Simulation summary

## NaFeMo$_{2}$O$_{8}$ in C2/c
r²SCAN results
magnetization M: 0.42 μ_B/atom

## Rb$_{2}$MnTe$_{2}$ in Ibam
rVV10 results
magnetization M: 1.00 μ_B/atom

## CrFeGa$_{2}$ in P4/mmm
optB86b-vdW results
magnetization M: 0.00 μ_B/atom

## MgAgAs-type HoAuSn
r²SCAN results
magnetization M: 1.23 μ_B/atom

## IrCo$_{2}$ in Immm, biaxial ε$_{∥}$ = +4.5%, (010) plane
rSCAN results
magnetization M: 0.00 μ_B/atom

## Co$_{5}$SbO$_{12}$ in C2/m, [010], [001] shear strain component = +2.25%
LDA results
magnetization M: 0.16 μ_B/atom

## CoCu in I4$_{1}$/amd
r²SCAN results
magnetization M: 0.95 μ_B/atom

## CuCrO2 in C2/m, at 5 GPa
mBJ results
magnetization M: 0.00 μ_B/atom

## Sr$_{3}$Fe$_{2}$O$_{5}$Br$_{2}$ in I4/mmm
PBEsol results
magnetization M: 0.66 μ_B/atom

## WV$_{3}$O$_{8}$ in Cmmm
rev-vdW-DF2+U results
magnetization M: 0.42 μ_B/atom

## LuAg$_{2}$MnO$_{4}$ in C2/m
PBE results
magnetization M: 0.50 μ_B/atom

## Ca$_{3}$VRhO$_{6}$ in R$\bar{3}$c
r²SCAN results
magnetization M: 0.00 μ_B/atom

## FeMn$_{2}$Ni$_{3}$ in P4mm
LDA results
remark: doubtful
magnetization M: 0.11 μ_B/atom

## MoFeB$_{2}$ in Pmc2$_{1}$
PBEsol results
magnetization M: 0.36 μ_B/atom

## Sr$_{3}$TiRuO$_{7}$ in I4mm, biaxial ε$_{∥}$ = -1.5%, (110) plane
PBEsol results
remark: doubtful
magnetization M: 0.03 μ_B/atom

## LiNbO3-type TiFeO$_{3}$
mBJ results
magnetization M: 0.00 μ_B/atom